DFT results

According to DFT-LDA, tetragonal CsRbCaH<sub>4</sub> [I4mm] has a mean electronic relative permittivity of 3.286, a long-wavelength refractive index (mean over directions) of 1.813 and a birefringence (extraordinary less ordinary index) of -0.016.
At the GGA-PBEsol level, tetragonal Ta<sub>2</sub>Cu<sub>3</sub>IrAl<sub>2</sub> [P4mm] shows a resistivity at 300 K of 22 μΩ cm.
According to HSE06 hybrid DFT, AlIn3N4 [Pm-3m] has a lowest optical phonon at the zone centre (negative if imaginary) of -243.9 cm⁻¹.
According to r2SCAN meta-GGA, tetragonal BaMo<sub>2</sub>O<sub>4</sub> [I4<sub>1</sub>/amd] (at the lattice parameters of CaMo<sub>2</sub>O<sub>4</sub>) has a largest spin moment on one atom of 1.530 μB.
At the r2SCAN meta-GGA level, hexagonal YRuGa [P-6m2] shows a density of states within about 0.2 eV of the Fermi level of 0.616 states/eV per atom, a mean Fermi velocity of 5.084 10⁵ m/s, a Drude plasma energy (mean over directions) of 5.177 eV, a Drude plasma energy (in the basal plane) of 5.818 eV, a Drude plasma energy (along c) of 3.563 eV and a resistivity times mean free path, ρλ (mean over directions) of 11.09 10⁻¹⁶ Ω m².
At the r2SCAN+rVV10 level, Co4N [Pm-3m] (+2.4% biaxial strain in the (001) plane, other dimensions held) shows a magnetic moment of 1.4 μB/atom.
According to PET-OMAD-S (machine-learned potential), Ag2HgGeTeSSe2 [P1] has a volume of 26 Å³/atom.
At the r2SCAN+SOC level, WMoRhAl9 [P312] shows a density of states within about 0.4 eV of the Fermi level of 0.329 states/eV per atom.
At the MACE-MPA-0 (machine-learned potential) level, monoclinic NiAgCu<sub>3</sub>Al<sub>2</sub> [Cm] shows an elastic Debye temperature of 326.2 K.
At the r2SCAN meta-GGA level, tetragonal Co<sub>2</sub>AgAl<sub>3</sub> [P4/mmm] shows a resistivity at 300 K of 14 μΩ cm.
At the N12 level, tetragonal Ti<sub>2</sub>AlRh [P4/mmm] shows a bulk modulus of 138 GPa.
At the DSH level, cubic In<sub>2</sub>MnHgF<sub>6</sub> [Fm-3m] shows a calculated band gap of 0.9 eV.
At the rev-vdW-DF2 level, SnSi7 [I-42m] (-2% biaxial strain in the (001) plane) shows a volume of 21 Å³/atom.
According to GGA-PBEsol, tetragonal ScTiNbAu [P4mm] (remark: without LO-TO splitting) has a highest zone-center phonon of 260 cm-1.
At the HSE06 hybrid DFT level, tetragonal SrLa<sub>2</sub>Hg<sub>3</sub> [P4/mmm] (+3% shear, axes [100] and [001]) (remark: without LO-TO splitting) shows a highest zone-center phonon of 105 cm-1.
According to r2SCAN meta-GGA, tetragonal V<sub>3</sub>Ag<sub>2</sub> [I4/mmm] has a density of 8.224 g/cm³, a mean distance to the nearest neighbour of 2.626 Å, a lattice constant a of 3.022 Å, a lattice constant c of 16.29 Å and a mean distance from the Ag site to its 13 nearest neighbours of 2.909 Å.